DFT results

DFT-r2SCAN predicts that SnNiHo (Pnma, #62) has a stiffness coefficient c44 of 50.7 GPa, a stiffness coefficient c55 of 53.4 GPa and a stiffness coefficient c66 of 52.4 GPa.
DFT-r2SCAN predicts that HfCuZnSn (Pmmm) has an imaginary part of the interband dielectric function at 3 eV of 13 and an imaginary part of the interband dielectric function at 5 eV of 12.